First-principles data

According to r2SCAN, the (010) facet of ordered Sc$_{2}$S$_{2.5}$Se$_{0.5}$ (space group No. 12) (5.5 Å thick film) has an E$_{surf}$ of 0.88 J m-2.
According to r2SCAN+rVV10, the (010) facet of IrIn$_{2}$BiO$_{8}$ (space group No. 65) (3.5 Å thick film) (remark: not the ground state; doubtful: it includes the strain energy of another functional's geometry) has an E$_{surf}$ of 0.95 J m-2.